Computed values

With SevenNet-l3i5 (machine-learned potential), we obtain for YScGaN3 (P3m1) a frequency of the lowest Γ-point optical mode (negative values denote imaginary frequencies) of 92.19 cm⁻¹.

With DFT (PBEsol), we obtain for cubic BaBrI (F-43m) (on the lattice of BaClI) a frequency of the lowest Γ-point optical mode (negative values denote imaginary frequencies) of 90.72 cm⁻¹.

With MACE-MPA-0 (machine-learned potential), we obtain for trigonal Cu2RhPt (P3m1) a frequency of the lowest Γ-point optical mode (negative values denote imaginary frequencies) of 33.11 cm⁻¹.

Calculations on rhombohedral molybdenum(IV) sulfide (+2.25% biaxial strain in the (0001) plane) with MACE-MPA-0+D3(BJ) (machine-learned potential) yield a frequency of the lowest Γ-point optical mode (negative values denote imaginary frequencies) of 276.9 cm⁻¹.

With SevenNet-l3i5 (machine-learned potential), we obtain for orthorhombic Mn2MgB2 (Cmmm) a frequency of the lowest Γ-point optical mode (negative values denote imaginary frequencies) of 194.3 cm⁻¹.

Calculations on tetragonal CaSc2ZrO6 (P4/mmm) with SevenNet-0+D3(BJ) (machine-learned potential) yield a frequency of the lowest Γ-point optical mode (negative values denote imaginary frequencies) of -292.7 cm⁻¹.

Calculations on hexagonal CoSe (cobalt monoselenide) (P6_3/mmc) (at 6 GPa) with DFT (PBEsol) yield a frequency of the lowest Γ-point optical mode (negative values denote imaginary frequencies) of 113.8 cm⁻¹.

Calculations on Sn4S5Se3 (P3m1) with PET-OMat-S+D3(BJ) (machine-learned potential) yield a frequency of the lowest Γ-point optical mode (negative values denote imaginary frequencies) of 17.81 cm⁻¹.